Calculated properties

| compound | space group | system | method | theoretical Eg [eV] | measured |
|---|---|---|---|---|---|
| Th2N2Se | P-3m1 | - | DFT (r2SCAN) | 1.68 | - |
| In₄BSb₅ | No. 44 | +1% biaxial strain in the (001) plane | DFT (r2SCAN) | 0.00 | - |
| zinc telluride | No. 181 | +1.2% biaxial strain in the (11-20) plane | BEEF-vdW | 0.20 | unstrained ZnTe (cubic, F-43m): band gap = 2.26 eV (300 K) |
| HfScCo | Ima2 | - | HSE12s | 0.00 | - |
| Hg₅ZnSe₂Te₄ | No. 156 | - | rMGGAC | 0.23 | - |
| NbV₂C₂ | No. 166 | - | hybrid DFT (HSE06) | 0.00 | - |
| Rb₂HfBrI₅ | No. 107 | - | r2SCAN+SOC | 2.18 | - |
| ordered HgBr₁.₅I₀.₅ | No. 25 | - | r2SCAN+D4 | 1.33 | - |
| Mg₂CdZn₃O₆ | No. 156 | - | DD-RSH-CAM | 4.46 | - |
| ScIr₂Ga | No. 225 | +2% biaxial strain in the (110) plane, other dimensions held | hybrid DFT (HSE06) | 0.00 | - |
| TlGeSbI₆ | No. 149 | - | vdW-DF2 | 1.50 | - |
| HgIn4Sb4Se | R3m | - | hybrid DFT (HSE06) | 0.17 | - |